First-principles data

W2GaC in R-3m was studied in DFT (PBEsol) (remark: doubtful: the cell is unstable against strain in DFT), where its elastic stiffness coefficient c11 equals 121.7 GPa, its elastic stiffness coefficient c12 equals 199.8 GPa, its elastic stiffness coefficient c13 equals 215.2 GPa, its elastic stiffness coefficient c33 equals 370.4 GPa and its elastic stiffness coefficient c44 equals -155.9 GPa.
Cs2BaSn2Te4 in C2/m was studied in DFT (r2SCAN), where its heat of formation equals -1.07 eV/atom.
Within DFT (PBEsol), In5AlAs2P4 in P1 (ε_biax = +1% in the (010) plane) is found to have a directionally averaged hole effective mass (harmonic mean) of 0.138 m_e, a strain energy per atom of 1.473 meV per atom and an average in-plane normal stress (+ tensile, − compressive) of 1.070 GPa.
Within GW (G0W0@PBEsol), Ta2AuAl in I4/mmm is found to have a calculated band-gap energy of 0.00 eV.
YbNiIn2 in Cmcm (-3% uniaxial strain along [010]) was studied in OFR2, where its DOS within ~0.2 eV of EF equals 0.404 states/eV per atom.
Within PBEsol+D3(BJ), Li2MgCdSb2 in P-4m2 is found to have a mean atomic volume of 22.9 Å3/atom.
Within DFT (PBEsol), Ba2Pt2Pd2As3 in I-4m2 (constrained to the Ba2Pt2Pd2P3 lattice) is found to have an elastic stiffness coefficient c44 of 42.62 GPa, a ν_VRH of 0.369, an isotropic aggregate VP of 4.497 km s⁻¹, a polycrystalline shear wave velocity of 2.046 km s⁻¹ and an elastic Debye temperature θD of 254.4 K.
Within SOGGA, MgAg2SnS4 in P-42m is found to have a mean atomic volume of 22.9 Å3/atom.